First-principles data

Y2LuFeO (P4/mmm), at 15 GPa
functional: MACE-MPA-0 (machine-learned potential)
remark: without LO-TO splitting
highest zone-center phonon: 413 cm⁻¹

VNb4 (C2/m, #12)
functional: DFT (PBEsol)
remark: without LO-TO splitting
highest zone-center phonon: 204 cm⁻¹